ωB97X-D3(BJ) gives the WH(O)₂Cl···AlH₂Cl product complex formed by gas-phase ligand exchange between WO₂Cl₂ and AlH₃ (singlet) a Al-Cl distance (bond that the reaction forms) of 2.28 Å and a Al-Cl Mayer bond order (bond that the reaction forms) of 0.66. ωB97X-D3(BJ) predicts that gaseous AlCl2(NMe2)⁺ (doublet, cation of: dichloro(dimethylamido)aluminium) has a Al-Cl distance (center to ligand) of 2.035 Å, a Al-N distance of 1.914 Å, a Cl-Al-Cl angle of 134 degrees and a Cl-Al-N angle of 113 degrees. ωB97X-D3(BJ) gives the transition state of the gas-phase ligand exchange TiCl4 + Al(CH3)3 → Ti(CH3)Cl3 + Al(CH3)2Cl (singlet path, step 2 of 2) a Al-Cl distance (bond that the reaction forms) of 2.18 Å and a Al-Cl Mayer bond order (bond that the reaction forms) of 0.84. ωB97X-D3(BJ) predicts that gaseous AlCl3(CO)⁻ (doublet, anion of: carbonyltrichloroaluminium) has a Al-Cl distance (center to ligand) of 2.153 Å, a Al-C distance of 2.024 Å, a smallest C-Al-Cl angle of 106 degrees, a largest C-Al-Cl angle of 115 degrees, a smallest Cl-Al-Cl angle of 110 degrees and a largest Cl-Al-Cl angle of 111 degrees. ωB97X-D3(BJ) predicts that the gas-phase ligand exchange AlCl3 + SiH(CH3)3 → AlHCl2 + SiCl(CH3)3 has a Al-Cl distance (reacting bond in the first reactant) of 2.07 Å, a Al-Cl Mayer bond order (reacting bond in the first reactant) of 1.27, a Hirshfeld charge on the Al in the first reactant of 0.54 e, a Si-H distance (reacting bond in the second reactant) of 1.49 Å, a Si-H Mayer bond order (reacting bond in the second reactant) of 0.94 and a Hirshfeld charge on the Si in the second reactant of 0.36 e. ωB97X-D3(BJ) predicts that an intermediate in the gas-phase ligand metathesis TaCl<sub>5</sub> + AlH<sub>3</sub> → TaHCl<sub>4</sub> + AlH<sub>2</sub>Cl (on the singlet surface, new bonds made with the old ones still present) has a Al-Cl distance (bond that the reaction forms) of 2.25 Å and a Al-Cl Mayer bond order (bond that the reaction forms) of 0.69. ωB97X-D3(BJ) gives an intermediate in the gas-phase ligand metathesis TiCl<sub>4</sub> + Al(C<sub>2</sub>H<sub>5</sub>)<sub>3</sub> → Ti(C<sub>2</sub>H<sub>5</sub>)Cl<sub>3</sub> + Al(C<sub>2</sub>H<sub>5</sub>)<sub>2</sub>Cl (on the singlet surface, new bonds made with the old ones still present) a Al-Cl distance (bond that the reaction forms) of 2.20 Å and a Al-Cl Mayer bond order (bond that the reaction forms) of 0.79. ωB97X-D3(BJ) predicts that the product complex for the gas-phase ligand-exchange reaction WCl<sub>6</sub> + Al(CH<sub>3</sub>)<sub>3</sub> → W(CH<sub>3</sub>)Cl<sub>5</sub> + Al(CH<sub>3</sub>)<sub>2</sub>Cl (multiplicity = 1) has a Al-Cl distance (bond that the reaction forms) of 2.16 Å and a Al-Cl Mayer bond order (bond that the reaction forms) of 1.00.